Q: What does r²SCAN give for LaV₂Si₂C [P4/mmm, tetragonal]?
A: The enthalpy of formation is -0.67 eV per atom.

Task: estimate the r²SCAN result for Sr3In4Sn2 [C2/m].
Answer: cell volume per atom 31.1 Å³/atom